First-principles data

DFT-PBEsol predicts that Hf3VN (Pm-3m) has a mean density of states in a window of roughly ±0.2 eV centred on E_F of 0.770 states/eV per atom, a polycrystalline shear modulus in the Voigt-Reuss-Hill approximation of 101.3 GPa, a VRH Young's modulus of 254.5 GPa, a single-crystal elastic constant C11 of 303.4 GPa, a single-crystal elastic constant C12 of 109.4 GPa and a single-crystal elastic constant C44 of 104.2 GPa.
BEEF-vdW predicts that kesterite-type copper zinc tin sulphide (+2.4% isotropic strain within the (001) plane) (remark: doubtful: the gap is so narrow that the bands may be crossed or inverted) has a computed direct band gap of 0.053 eV.
DFT-PBEsol predicts that Cd2Hg2SeTe3 (Pmm2) has a lowest optical-branch frequency at the BZ center (negative for an imaginary mode) of 23.24 cm⁻¹, a directionally averaged lattice thermal conductivity κ_L at 300 K of 1.477 W/m-K and an isotopically pure lattice thermal conductivity κ_pure at 300 K, averaged over x, y and z of 1.482 W/m-K.
DFT (r2SCAN) predicts that Al8Sb5As3 (R3) (remark: doubtful: the gap is so narrow that the bands may be inverted) has an effective mass of electrons of 0.06 mₑ.